Calculated properties

Compound	System	Method	Remark	Result
pristine Ru(0001)	bis(ethylcyclopentadienyl)ruthenium adsorbed on a full inhibitor layer of 1,2,4-triazole (bound by triazole → C2H3N3*; 3.8 per nm²), less one molecule per cell,, supercell area of 1.57 nm²	transition-state theory on r²SCAN+rVV10	not checked against measurements; with estimated vibrations	Arrhenius activation energy of molecular desorption (250 °C) 0.96 eV; log10 of the prefactor of molecular desorption in s⁻¹ (250 °C) 18.2; log10 of the rate constant of molecular desorption in s⁻¹ (150 °C) 6.8; log10 of the rate constant of molecular desorption in s⁻¹ (250 °C) 9.0; log10 of the rate constant of molecular desorption in s⁻¹ (350 °C) 10.5
NH$_{2}$/NH-terminated amorphous Si$_{3}$N$_{4}$ (4.3 NH$_{2}$/nm², 4.3 NH/nm²)	tetraisopropoxohafnium adsorbed on a full inhibitor layer of acetylacetone (enol) (bound by Hacac + NH2* → C5H7O2* + NH3; 3.4 per nm²), less one molecule per cell,, supercell area of 1.16 nm²	transition-state theory on HSE06-D3(BJ)//r²SCAN+rVV10	not checked against measurements; crowded by its periodic images; one patch of a glass that a learned potential made; the slab has a lower form; with estimated vibrations	Arrhenius activation energy of molecular desorption (250 °C) 1.23 eV; log10 of the rate constant of molecular desorption in s⁻¹ (150 °C) 8.5; log10 of the rate constant of molecular desorption in s⁻¹ (250 °C) 11.3
amorphous SiO$_{2}$ with a methylated surface, used as a model of SiOCH, having 2.8 Si-CH$_{3}$ and 1.4 OH per square nanometer	RuO4 adsorbed on a full inhibitor layer of butanoic acid (bound by nPrCOOH + OH* → C4H7O2* + H2O; 0.7 per nm²), supercell area of 1.45 nm²	transition-state theory on ωB97M-V//r²SCAN+rVV10	not checked against measurements; one patch of a glass that a learned potential made; the slab may have a lower form; with estimated vibrations	Arrhenius activation energy of molecular desorption (250 °C) 0.31 eV; log10 of the rate constant of molecular desorption in s⁻¹ (150 °C) 11.6; log10 of the rate constant of molecular desorption in s⁻¹ (250 °C) 12.4; log10 of the rate constant of molecular desorption in s⁻¹ (350 °C) 12.8
a-HfO$_{2}$ (6.7 OH/nm²)	(cyclopentadienyl)tris(dimethylamido)hafnium adsorbed on a full inhibitor layer of butyl(dimethylamino)dimethylsilane (bound by SiMe2(nBu)(NMe2) + H* → SiC6H15* + C2H7N; 2.5 per nm²), supercell area of 1.19 nm²	transition-state theory on HSE06-D3(BJ)//r²SCAN+rVV10	not checked against measurements; one patch of a glass that a learned potential made; with estimated vibrations	Arrhenius activation energy of molecular desorption (250 °C) 0.71 eV; log10 of the rate constant of molecular desorption in s⁻¹ (150 °C) 10.6; log10 of the rate constant of molecular desorption in s⁻¹ (250 °C) 12.3
a-Al$_{2}$O$_{3}$ (7.2 OH/nm²)	Mo(CO)6 adsorbed on a full inhibitor layer of methanesulfonic acid (bound by MeSO3H + OH* → CH3SO3* + H2O; 3.6 per nm²), supercell area of 1.11 nm²	transition-state theory on HSE06-D3(BJ)//r²SCAN+rVV10	not checked against measurements; one patch of a glass that a learned potential made; the slab has a lower form; with estimated vibrations	Arrhenius activation energy of molecular desorption (250 °C) 0.44 eV; log10 of the rate constant of molecular desorption in s⁻¹ (150 °C) 11.2; log10 of the rate constant of molecular desorption in s⁻¹ (250 °C) 12.2; log10 of the rate constant of molecular desorption in s⁻¹ (350 °C) 12.9
pristine W(110)	trimethylaluminium adsorbed on a full inhibitor layer of butanethiol (bound by BuSH → C4H9* + S* + ½ H2; 2.7 per nm²), supercell area of 1.48 nm²	transition-state theory on r²SCAN+rVV10	not checked against measurements; with estimated vibrations	Arrhenius activation energy of molecular desorption (250 °C) 0.97 eV; log10 of the prefactor of molecular desorption in s⁻¹ (250 °C) 19.3; log10 of the rate constant of molecular desorption in s⁻¹ (150 °C) 7.7; log10 of the rate constant of molecular desorption in s⁻¹ (250 °C) 9.9; log10 of the rate constant of molecular desorption in s⁻¹ (350 °C) 11.4